First-principles data

amorphous In-Ga-Zn oxide (In:Ga:Zn = 4:2:3), Zn atom (bonded to 4 O; 3.44 Å from the defect) at interstitial H (charge -1; as a hydroxyl; nearest metals Zn at 2.4 Å, Ga at 2.5 Å, Zn at 3.0 Å, In at 3.2 Å and Ga at 3.3 Å); HSE06 on r2SCAN geometries (remark: such values missed their lab check; a learned potential made the glass; it may ionize in a larger cell; metals trap two of the electrons, and in HSE06 such forms are almost never as stable as charge +1; includes a lasting rearrangement of the glass); ⁶⁷Zn NMR quadrupolar coupling parameter C_Q: 27.5 MHz
a free-standing (001) film of 4 cation layers cut from polar orthorhombic (Pca21) ZrO2, polar axis c, 1×2 cell, with 1 × (O²⁻ added on the positive face and O²⁻ taken off on the negative face) per 53 Å² cell; one-shot HSE06 on r2SCAN+rVV10 orbitals and geometries (remark: not checked against measurements); energy of the uncleaved crystal above the bulk monoclinic phase (space group P21/c): 62.4 meV per cation
Cl-terminated Si(100)-(2×1), one Cl per surface dimer atom, reaction BCl3 → BCl2* + Cl* (opening one of the surface's Si-Si bonds), A = 1.18 nm² per cell; rev-vdW-DF2//r2SCAN+rVV10 (remark: r2SCAN+rVV10 missed its lab check on barriers); activation barrier from the adsorbed state: 2.69 eV; transition-state energy relative to the separated reactants: 2.46 eV
low-density a-InGaZnO4 model with ρ = 5.24 g·cm⁻³, O atom (bonded to 2 In, 1 Ga and 1 Zn; to 1 In, 1 Ga and 1 Zn without the defect; 2.88 Å from the defect) at interstitial H (charge -1; as H on metal; nearest metals In at 1.7 Å, Ga at 2.7 Å, Zn at 3.0 Å, Zn at 3.3 Å and Ga at 3.5 Å); r²SCAN (remark: such values missed their lab check; a learned potential made the glass; usually not the lowest form at this charge); ¹⁷O QCC (C_Q): 3.33 MHz; quadrupolar asymmetry parameter η_Q: 0.32